r2SCAN meta-GGA predicts that a Zn atom (bonded to 4 O; 3.80 Å from the defect) at an O vacancy (charge 0; the missing O was bonded to 1 Ga and 3 Zn; nearest metals Zn at 1.6 Å, Zn at 1.7 Å, Ga at 1.8 Å, Zn at 2.3 Å and Zn at 3.5 Å) in amorphous gallium-zinc oxide (1:2 Ga:Zn) (remark: not checked against measurements; a learned potential made the glass; with the core hole its sign may differ) has a Zn 1s XPS binding energy shift (initial-state approximation) referenced to the mean of all Zn sites in the defect-free film of 0.20 eV and an initial-state chemical shift of the Zn 1s XPS binding energy from the same atom's defect-free value of -0.06 eV.